Simulation summary

DFT (r2SCAN) run on NiIrAs2Se2 [Pc] finished: net spin moment = 0.00 μB per atom
hybrid DFT (HSE06) run on lithium barium oxide (Li₂BaO₂) [P4/mbm, tetragonal] finished: net spin moment = 0.00 μB per atom
DFT (r2SCAN) run on copper(II) metaphosphate [C2/c, monoclinic] finished: net spin moment = 0.00 μB per atom
DFT (r2SCAN) run on LiTlBa2Mg4W2O8(PO4)4 [R3] finished: net spin moment = 0.00 μB per atom
DFT (r2SCAN) run on CsLuSc4Zr2N8 [R-3m] finished: net spin moment = 0.00 μB per atom
DFT (r2SCAN) run on titanium silver nitride (Ti₃Ag₂N₂) [R-3m, rhombohedral] finished: net spin moment = 0.00 μB per atom
r2SCAN+U run on silver molybdenum oxide (Ag₂MoO₅) [C2/c, monoclinic] finished: net spin moment = 0.00 μB per atom
r2SCAN+U run on cesium titanium chloride (Cs₄Ti₃Cl₁₀) [Cmce, orthorhombic] finished: net spin moment = 0.00 μB per atom
r2SCAN+rVV10 run on MgBe₄Se₂S₃ [P3m1, trigonal] finished: net spin moment = 0.00 μB per atom
DFT (r2SCAN) run on La3AsTe3 [P213] finished: net spin moment = 0.00 μB per atom
DFT (r2SCAN) run on CdZn2F6 [P42/mnm] finished: net spin moment = 0.00 μB per atom
DFT (r2SCAN) run on ordered Cd₀.₅Zn₀.₅F₂ [C2/c, monoclinic] finished: net spin moment = 0.00 μB per atom
DFT (r2SCAN) run on intermetallic Mn₉Al [P4/mmm, tetragonal] (remark: the magnetic order is undecided) finished: net spin moment = 0.37 μB per atom
r2SCAN+rVV10 run on copper iridium telluride (CuIrTe₂) [R-3m, rhombohedral] finished: net spin moment = 0.00 μB per atom
hybrid DFT (HSE06) run on SnB₂O₄ [Pbcn, orthorhombic] finished: net spin moment = 0.00 μB per atom
DFT (r2SCAN) run on barium magnesium silicide (BaMgSi) [P4/nmm, tetragonal] finished: net spin moment = 0.00 μB per atom
r2SCAN+rVV10 run on Ge₂Ru₂O₉ [Cm, monoclinic] finished: net spin moment = 0.00 μB per atom
DFT (r2SCAN) run on nickel cadmium tin nitride (Ni₆CdSnN₂) [Fm-3m, cubic] finished: net spin moment = 0.00 μB per atom
DFT (r2SCAN) run on lithium lanthanum copper oxide (LiLa₂CuO₆) [R-3, rhombohedral] finished: net spin moment = 0.00 μB per atom
r2SCAN+U run on Sr₁₀Fe₅WMo₄O₃₀ [P-1, triclinic] finished: net spin moment = 0.40 μB per atom
HSEsol run on K₆Si₂H₅S₄F [P2₁, monoclinic] finished: net spin moment = 0.00 μB per atom
r2SCAN+rVV10 run on cesium gallium telluride (Cs₂Ga₇Te) [P6₃mc, hexagonal] finished: net spin moment = 0.00 μB per atom
r2SCAN+rVV10 run on Ag₂CdGeTeSe₃ [Cm, monoclinic] finished: net spin moment = 0.00 μB per atom
DFT (r2SCAN) run on Zr28Ti8TlIn7Pb6C20Bi6Te [Cm] finished: net spin moment = 0.00 μB per atom
r2SCAN+rVV10 run on cesium copper vanadium sulfide (CsCu₂VS₄) [Ama2, orthorhombic] finished: net spin moment = 0.00 μB per atom
r2SCAN+rVV10 run on NaNb6Ge6Sb6 [I4/mmm] finished: net spin moment = 0.00 μB per atom
hybrid DFT (HSE06) run on BeGa₂SiN₄ [Pc, monoclinic] finished: net spin moment = 0.00 μB per atom
DFT (r2SCAN) run on ordered Mg₀.₅Zn₀.₅S [I-42d, tetragonal] finished: net spin moment = 0.00 μB per atom
DFT (r2SCAN) run on ZrSnSi [P4/nmm] finished: net spin moment = 0.00 μB per atom
DFT (r2SCAN) run on Sr₃P₂H₄ [P2₁/m, monoclinic] finished: net spin moment = 0.00 μB per atom
HSE06+D3 run on silicon(IV) selenide [C2/c, monoclinic] finished: net spin moment = 0.00 μB per atom
HSEsol run on CsKLi₄Se₂S [P4/nmm, tetragonal] finished: net spin moment = 0.00 μB per atom